Within rev-vdW-DF2, RuO on the Al-terminated (100) surface of RuAl is found to have a shortest bond from adsorbate Ru to surface Al of 2.36 Å, a shortest bond from adsorbate Ru to surface Ru of 2.89 Å, a shortest bond from adsorbate O to surface Al of 1.91 Å and a Ru-O bond length within the adsorbate of 2.00 Å.